Calculated properties

- SrRhNiGa2 (I-4m2), Cu substituting for Rh, 1 in 5: r²SCAN DOS near E_F (about ±0.4 eV) 0.467 states/eV per atom
- Ti5Ni4P4 (P-1), neutral Ti vacancy (11-fold site), 26-atom cell: GGA-PBEsol (remark: doubtful: it relaxed to a cell whose proportions differ from the given one's by over 8%) DOS near E_F (about ±0.4 eV) 0.708 states/eV per atom
- Ca3LaTi4O12 (Pm, #6), hafnium atom occupying a titanium lattice site (site 2 of 2), 1-in-8 replacement: GGA-PBEsol DOS near E_F (about ±0.4 eV) 0.222 states/eV per atom
- Ba2Au5Ge3 (P-4m2, #115): vdW-DF2 DOS near E_F (about ±0.4 eV) 0.347 states/eV per atom
- Mg2FePd9 (P4/mmm, #123), neutral iron vacancy, cell size N_atoms = 48: BEEF-vdW DOS near E_F (about ±0.4 eV) 0.910 states/eV per atom, spin polarisation near the Fermi level -15.93 %, net magnetic moment of the simulation cell (spin only) 13.37 Bohr magnetons, largest on-site spin moment 3.238 Bohr magnetons
- AuCuSn2 (P3m1), Cd substituting for Sn (site 1 of 8), 1 in 24: HISS DOS near E_F (about ±0.4 eV) 0.282 states/eV per atom
- Ba2MgRuO6 (Fm-3m), Sn substituting for Mg, 1 in 4: GGA-PBEsol (remark: not the ground state) DOS near E_F (about ±0.4 eV) 0.332 states/eV per atom, spin polarisation near the Fermi level 61.95 %, net magnetic moment of the simulation cell (spin only) 9.898 Bohr magnetons, largest on-site spin moment 1.294 Bohr magnetons
- NbIr (P4/mmm), Bi substituting for Nb, 1 in 16: HSE DOS near E_F (about ±0.4 eV) 0.586 states/eV per atom
- Sc2ZrCo3 (P-3m1, #164), neutral scandium vacancy (site 1 of 3), cell size N_atoms = 36: GGA-PBEsol DOS near E_F (about ±0.4 eV) 0.670 states/eV per atom, spin polarisation near the Fermi level 7.10 %, net magnetic moment of the simulation cell (spin only) 3.887 Bohr magnetons, largest on-site spin moment 0.406 Bohr magnetons
- Hf3ZrS5Te3 (P3m1, #156), neutral tellurium on the sulfur site (site 1 of 5), cell size N_atoms = 48: rVV10 DOS near E_F (about ±0.4 eV) 0.255 states/eV per atom
- VCrPt2 (P4/mmm, #123): r²SCAN (remark: doubtful) DOS near E_F (about ±0.4 eV) 0.774 states/eV per atom, spin polarisation near the Fermi level -21.91 %, largest on-site spin moment 2.978 Bohr magnetons
- ZrTi4NbN6 (P3m1, #156): optB88-vdW DOS near E_F (about ±0.4 eV) 0.429 states/eV per atom
- IrPdZnSn (I-4m2), neutral Zn-on-Ir antisite, 32-atom cell: HSE DOS near E_F (about ±0.4 eV) 0.317 states/eV per atom
- alpha-molybdenum diboride, gallium atom occupying a molybdenum lattice site, 1-in-8 replacement: HSE DOS near E_F (about ±0.4 eV) 0.349 states/eV per atom
- anti-CdI2-type tantalum hemicarbide, germanium atom occupying a carbon lattice site, 1-in-9 replacement: HSE DOS near E_F (about ±0.4 eV) 0.221 states/eV per atom
- tantalum disulfide, free-standing 2D crystal: r²SCAN DOS near E_F (about ±0.4 eV) 0.469 states/eV per atom
- HfZr2S3Te3 (P1, #1), phosphorus atom occupying a sulfur lattice site (next to 2 Hf and 1 Zr), 1-in-12 replacement: MS1 DOS near E_F (about ±0.4 eV) 0.165 states/eV per atom
- Y8SiTe3Se3 (R-3m, #166), bromine atom occupying a selenium lattice site, 1-in-6 replacement: GGA-PBEsol DOS near E_F (about ±0.4 eV) 0.462 states/eV per atom
- MgIrO4 (P21/c): r²SCAN DOS near E_F (about ±0.4 eV) 0.639 states/eV per atom
- LiIrPb2O6 (R3, #146): GGA-PBEsol DOS near E_F (about ±0.4 eV) 0.382 states/eV per atom
- FeRu3Co2Ni2 (Fmm2): r²SCAN DOS near E_F (about ±0.4 eV) 1.051 states/eV per atom, spin polarisation near the Fermi level -1.48 %, largest on-site spin moment 3.165 Bohr magnetons
- MgTi2O4 (I41/amd, #141): DFT-LDA DOS near E_F (about ±0.4 eV) 0.584 states/eV per atom
- TiRuPtAl (P4mm, #99), niobium atom occupying a titanium lattice site, 1-in-8 replacement: r2SCAN+SOC DOS near E_F (about ±0.4 eV) 0.578 states/eV per atom
- Ca6FeN5 (P63/mcm, #193), neutral interstitial nitrogen, cell size N_atoms = 24: GGA-PBEsol DOS near E_F (about ±0.4 eV) 0.300 states/eV per atom, spin polarisation near the Fermi level -15.12 %, net magnetic moment of the simulation cell (spin only) 4.049 Bohr magnetons, largest on-site spin moment 1.629 Bohr magnetons